Calculated properties

Q: What does MS1 give for Ru2Rh2Co5 [Imm2] (remark: doubtful: it includes the strain energy of another functional's geometry)?
A: The ΔH_mix relative to Rh4Co5 (I4/mmm) and Ru4Co5 (I4/mmm) is 13.85 meV atom⁻¹.